Calculated properties

Ru(0001), with a quarter layer of O in hcp hollows (2×2), Cl atom (bonded to 3 Ru of the surface) of reacted SOCl2 (split into OS (on Ru) and 2 × Cl (on Ru)), coverage 0.99 per nm² by r2SCAN ΔSCF on r2SCAN+rVV10 geometries (remark: other products may be lower) → Cl 2p3/2 core-electron binding energy (CEBE) from EF on a scale anchored to one measured line 198.40 eV
α-cristobalite SiO2(101) with 4.9 single silanols per nm², Cl atom (bonded to Al) of intact adsorbed AlCl3, coverage 0.61 per nm² by r2SCAN ΔSCF on r2SCAN+rVV10 geometries (remark: its lab check passed, but had no case like this) → EB(Cl 2p3/2) (adsorbate-free surface E_vac = 0, calibrated to one experimental line) 204.75 eV
pristine molybdenum (110) substrate, Cl atom (bonded to 3 Mo of the surface; one of 2 alike) of reacted AlCl3 (split into AlCl (on Mo) and 2 × Cl (on Mo)), surface coverage 0.89 nm⁻² by RPBE ΔSCF on r2SCAN+rVV10 geometries (remark: its lab check passed, but had no case like this; other products may be lower) → Cl 2p3/2 core-electron binding energy (CEBE) from EF on a scale anchored to one measured line 199.46 eV
pristine iridium (111) substrate, Cl atom (in Cl2Ti; bonded to Ti, and to Ir of the surface) of the adsorbed product of the step TiCl3* → TiCl2* + Cl* (earlier: TiCl4 dissociates at its bond to Cl), surface coverage 0.98 nm⁻² by RPBE ΔSCF on r2SCAN+rVV10 geometries (remark: its lab check passed, but had no case like this; the product may have lower forms) → Cl 2p3/2 core-electron binding energy (CEBE) from EF on a scale anchored to one measured line 198.58 eV